crystal, symmetry, functional, remark, result
K3Na2AlGe2S8, No. 1, r2SCAN, -, energy of formation -1.1 eV/atom
MgZrN2 (magnesium zirconium nitride), No. 141, r2SCAN, -, density 5.21 g/cm³; energy above competing phases -112 meV/atom; cohesive energy 5.85 eV/atom
La7Ti8O24 (lanthanum titanium oxide), No. 155, r2SCAN, the magnetic order is undecided, net moment 0.1 μB/atom
LiAlGe3 (lithium aluminum germanide), No. 62, HSE06+D3, -, calculated band gap 0.0 eV